lithium aluminium hydride (LiAlH4) (space group P3121) / DFT-r2SCAN / density: 0.81 g/cm³ / energy above competing phases: 31 meV/atom / cohesive energy: 2.61 eV/atom; vs expt.: LiAlH4 (P21/c): density = 0.917 g/cm³ (relative density), cohesive energy = 1472.7 kJ/mol, or 2.5439 eV per atom (298 K)
calcium magnesium carbonate (CaMg(CO3)2) (space group R-3c) / DFT-r2SCAN / bulk modulus: 99 GPa; vs expt.: CaMg(CO3)2 (dolomite, R-3): bulk modulus = 94.9 GPa
Li3AsF6 (space group C2/m) / the learned potential PET-MAD, at its own relaxed structure and not DFT's / volume, as a learned potential alone relaxes it: 11.53 Å³ per atom / formation energy, as a learned potential alone relaxes it: -2.774 eV per atom / energy above rivals, as a learned potential alone relaxes it: 42 meV per atom
La2AlGe2 (space group Amm2) / DFT-r2SCAN (remark: the magnetic order is undecided) / net magnetic moment: 0.1 μB/atom